DFT-PBEsol gives PdAg2 (001) in Immm (8.6 Å film) a N(EF) of 0.283 states/eV per atom. r²SCAN+SOC predicts that TaTiSi2 (010) in Pmc21 (10.0 Å film) has a N(EF) of 0.393 states/eV per atom. DFT-r2SCAN predicts that PtCu5 (100) in C2/m (12.9 Å film) has a N(EF) of 0.327 states/eV per atom. LDA (VWN) gives a sheet of YCl in R-3m (3 layers) a N(EF) of 1.951 states/eV per atom.